Computed values

unimolecular rate theory on ωB97M-V//PBE0-D3(BJ) run on gaseous Ir(Me-amd)(CO)2, 10 Pa in 100 Pa of N2, Me-amd: N,N'-dimethylacetamidinate (remark: this method missed its lab check on main-group rates) finished: log10 of an upper bound on the total one-step unimolecular decomposition rate in s⁻¹ (100 °C) = -18.7, log10 of an upper bound on the total one-step unimolecular decomposition rate in s⁻¹ (200 °C) = -10.9, log10 of an upper bound on the total one-step unimolecular decomposition rate in s⁻¹ (300 °C) = -5.8, log10 of an upper bound on the total one-step unimolecular decomposition rate in s⁻¹ (400 °C) = -2.2, temperature at which an upper bound on the total one-step unimolecular decomposition rate reaches 0.01 s⁻¹ = 410 °C
r²SCAN + defect scattering theory run on trimolybdenum silicide (Mo3Si) (Pm-3n), substitutional copper on the molybdenum site (Cu_{Mo}) (remark: not checked against measurements) finished: residual resistivity in the dilute limit = 24.9 μΩ cm per at.%
scalar-relativistic MP2 run on isolated neutral Ne–Si diatomic system, lowest electronic state found, head-on collision, vs. center-of-mass energy (remark: not checked against measurements) finished: distance of closest approach (at 1 eV) = 1.891 Å, distance of closest approach (at 3 eV) = 1.554 Å, distance of closest approach (at 10 eV) = 1.239 Å, distance of closest approach (at 30 eV) = 1.002 Å, distance of closest approach (at 100 eV) = 0.773 Å, distance of closest approach (at 300 eV) = 0.558 Å
LAK on r²SCAN geometries run on amorphous phase of In-Ga-Zn-O with 1:3:2 cation stoichiometry, O atom (bonded to 1 In and 2 Ga; 3.85 Å from the defect) at interstitial H (charge -1; as a hydroxyl; nearest metals Zn at 2.4 Å, In at 2.7 Å, In at 2.8 Å, Ga at 2.8 Å and Ga at 3.0 Å) (remark: such values missed their lab check; a learned potential made the glass; it may ionize in a larger cell; metals trap two of the electrons, and in HSE06 such forms are almost never as stable as charge +1) finished: quadrupole coupling C_Q of ¹⁷O = -3.89 MHz
transition-state theory on r²SCAN+rVV10 run on amorphous Si3N4, surface groups: 4.3 NH2/nm² + 4.3 NH/nm², reaction N-H* + MoOF4 → N-MoF4(OH)*, 10 Pa gas pressure, 1.16 nm² cell (remark: this method missed its lab check on sticking probabilities; a higher saddle may lie on the way; an electron probably moves on adsorption; its edge-sharing tetrahedra may be unusually reactive; one patch of a glass that a learned potential made; the saddle may be that of another motion; the slab has a lower form; with estimated vibrations) finished: log10 of the prefactor of the reaction from the adsorbed state in s⁻¹ (250 °C) = 12.6, log10 of the rate constant of the reaction from the adsorbed state in s⁻¹ (250 °C) = 0.1
r²SCAN run on a-In-Zn-O (cation ratio In:Zn = 1:3), In atom (bonded to 5 O and 1 H; to 6 O without the defect; 1.80 Å from the defect) at an O vacancy holding two H (charge 0; as two H on metals; the missing O was bonded to 3 In and 1 Zn; nearest metals In at 2.1 Å, Zn at 2.1 Å, In at 2.2 Å, In at 2.6 Å and Zn at 2.9 Å) (remark: not checked against measurements; a learned potential made the glass; with the core hole its sign may differ) finished: initial-state In 1s binding-energy shift (relative to its element's mean in the defect-free film) = -0.02 eV, initial-state In 1s binding-energy shift (relative to the same atom without the defect) = 0.10 eV
harmonic transition-state theory on RPBE//rev-vdW-DF2 run on CH3* → CH2* + H* on CH3-precovered Ir(111) (7.8 CH3/nm²), 1.03 nm² surface supercell finished: log10 of the forward rate constant in s⁻¹ (200 °C) = 10.6, log10 of the forward rate constant in s⁻¹ (300 °C) = 11.1, log10 of the forward rate constant in s⁻¹ (400 °C) = 11.5
PBEsol (partly with r²SCAN force constants) + T-matrix and Boltzmann transport run on 4H-SiC (P63mc), Y on C's site, 4H polytype, quasi-cubic (k) C site, charge +2, 1 unpaired electron, Y relaxed off the site, no free-carrier scattering, averaged over directions (remark: the same calculation in r2SCAN missed its lab check on dopants that give free carriers; the defect's scattering is probably a little low; leaves out scattering by the defect's spin or reorientation; from a small supercell, whose images affect the defect strongly) finished: lattice thermal conductivity at 300 K (1e17 defects/cm³) = 420 W/(m K), lattice thermal conductivity at 300 K (1e18 defects/cm³) = 386 W/(m K), lattice thermal conductivity at 300 K (1e19 defects/cm³) = 256 W/(m K), lattice thermal conductivity at 300 K (1e20 defects/cm³) = 101 W/(m K)
rev-vdW-DF2 run on the reaction SiH(CH3)3* → SiH(CH3)2* + CH3* on Ni(111) (remark: this method missed its lab check; it probably has a faster way to split) finished: activation barrier from the adsorbed reactant = 1.20 eV, energy of the transition state relative to the gas-phase reactant = 0.79 eV
r²SCAN with a full core hole run on amorphous phase of In-Ga-Zn-O with 5:1:6 cation stoichiometry, O atom (of a hydroxyl; neighbours In at 2.10 Å (which has 4 O), In at 2.26 Å (6 O); H at 0.979 Å; 0.98 Å from the defect) at interstitial H (charge +1; as a hydroxyl; nearest metals Zn at 2.5 Å, Zn at 2.6 Å, In at 2.6 Å, In at 2.6 Å and In at 2.8 Å) (remark: such values missed their lab check; a learned potential made the glass) finished: shift of the onset of the O K-edge absorption (relative to the same atom without the defect) = 1.77 eV, shift of the centroid of the O K-edge absorption (relative to the same atom without the defect) = 0.75 eV
r²SCAN-D4//ωB97X-D3(BJ) run on dissociative ionization of gaseous RuCl2(CO)4 by electron impact to give RuCl2(CO)3 + CO⁺ + 2 e⁻ (remark: not checked against measurements) finished: thermochemical threshold energy at 0 K = 15.01 eV
CCSD(T)//ωB97X-D3(BJ) run on gaseous InOI, name: iodooxoindium (remark: not checked against measurements; probably a little low, as the bonds to iodine come out too short) finished: vertical electron affinity = 1.00 eV, anion vertical detachment energy = 3.08 eV